CrIrO4 in P-421m
functional: DFT (r2SCAN)
density: 8.45 g/cc
atomisation energy per atom: 5.24 eV per atom
total density of states (TDOS) at E$_{F}$: 0.41 per eV per atom

Y$_{2}$MgGeO$_{6}$ in Pmc2$_{1}$, #26
functional: DFT (r2SCAN)
density: 4.92 g/cc
energy relative to the most stable decomposition products: 58 meV atom⁻¹
atomisation energy per atom: 6.17 eV per atom

antiperovskite Li3OBr in Pm-3m
functional: DFT (PBE)
density: 3.06 g/cc
energy relative to the most stable decomposition products: 38 meV atom⁻¹
atomisation energy per atom: 3.56 eV per atom

Ta$_{2}$CCl$_{2}$ in R$\bar{3}$m, #166
functional: r2SCAN+rVV10
density: 9.45 g/cc
energy relative to the most stable decomposition products: 145 meV atom⁻¹
atomisation energy per atom: 6.47 eV per atom
total density of states (TDOS) at E$_{F}$: 0.26 per eV per atom